Computed values

formula & space group & method & result \\
\hline
HfNb3Al2C2 & P3m1 & r²SCAN & states at the Fermi level per eV per atom of its element (Hf 5d) 0.58; states at the Fermi level per eV per atom of its element (Nb 4d) 0.61; states at the Fermi level per eV per atom of its element (Al 3p) 0.13; states at the Fermi level per eV per atom of its element (C 2p) 0.071 \\
MgSb2O2(PO4)2 & P1 & r²SCAN & electrons per atom (filled shells, Sb 5s) 1.2; band centre from the valence band top (filled shells, Sb 5s) -6.45 eV; electrons per atom (filled shells, Sb 5p) 1.2; band centre from the valence band top (filled shells, Sb 5p) -5.28 eV; electrons per atom (filled shells, P 3p) 1.1; band centre from the valence band top (filled shells, P 3p) -5.90 eV \\